Q: What does r2SCAN+rVV10 give for rhombohedral BiGeTe₃ (space group R3̄, No. 148) (element: Te)?
A: The energy of a vacancy of Te in a face is 1.22 eV.

Q: What does r2SCAN+rVV10 give for rhombohedral Bi₆PbTe₁₀ (space group R3̄m, No. 166)?
A: The energy of a vacancy of Te in a face is 1.68 eV.